{"formula": "TaAsTe(100) slab", "sg": "Immm, no. 71", "case": "5.4 Å film", "xc": "MGGAC", "work function [eV]": 4.77}
{"formula": "VHf2C3(110) slab", "sg": "I4/mmm, no. 139", "case": "9.0 Å film", "xc": "SCAN+rVV10", "work function [eV]": 3.82}
{"formula": "Ir3Si2(11-20) slab", "sg": "P-3m1, no. 164", "case": "4.0 Å film", "xc": "LDA", "work function [eV]": 5.27}
{"formula": "Ga2Sc4O(100) slab", "sg": "I4/mmm, no. 139", "case": "8.4 Å film", "xc": "PBEsol", "work function [eV]": 3.13}
{"formula": "Al3PdNb2(10-10) slab", "sg": "P6_3/mmc, no. 194", "case": "9.0 Å film", "xc": "PBEsol", "work function [eV]": 4.13}
{"formula": "BiSr3S4(100) slab", "sg": "I4/mmm, no. 139", "case": "6.0 Å film", "xc": "r2SCAN", "remark": "doubtful", "work function [eV]": 2.09}
{"formula": "MnRhAs", "sg": "P63mc", "case": "(11-20) surface, 4.0 Å film", "xc": "HSE06", "work function [eV]": 4.29}
{"formula": "Au5Y4La(110) slab", "sg": "P4/mmm, no. 123", "case": "5.0 Å film", "xc": "PBEsol", "work function [eV]": 3.18}
{"formula": "Pd8AuZn2", "sg": "C2/m", "case": "(100) surface, 13.1 Å film", "xc": "PBEsol", "work function [eV]": 4.82}
{"formula": "ScGeTe", "case": "(100)-oriented slab, about 10 Å thick (on the ordered crystal's own axes), with S for the outermost Te", "xc": "r2SCAN", "remark": "doubtful: this method may have relaxed the cell to another structure than the given one", "work function [eV]": 4.52}
{"formula": "Ti4Ru5Ga", "sg": "P4/mmm", "case": "(110) surface, 4.3 Å film", "xc": "HSE12s", "work function [eV]": 4.52}
{"formula": "Ti7HfN4(010) slab", "sg": "Imm2, no. 44", "case": "6.9 Å film", "xc": "r2SCAN", "work function [eV]": 3.59}
{"formula": "ScPtCu", "sg": "I4mm", "case": "(100) surface, 5.0 Å film", "xc": "HSE06", "remark": "doubtful", "work function [eV]": 3.72}
{"formula": "CuHf6Te2", "case": "(10-10)-oriented slab, about 13 Å thick (on the ordered crystal's own axes), with Ti for the outermost Hf", "xc": "HSE06", "remark": "doubtful: the cells may be in different spin or electronic states, so their differences needn't come from the stated change", "work function [eV]": 3.42}
{"formula": "Au6RuHf2(001) slab", "sg": "C2/m, no. 12", "case": "18.5 Å film", "xc": "r2SCAN+SOC", "work function [eV]": 4.64}
{"formula": "Al2AgV(110) slab", "sg": "P4/mmm, no. 123", "case": "9.7 Å film", "xc": "PBEsol", "work function [eV]": 4.42}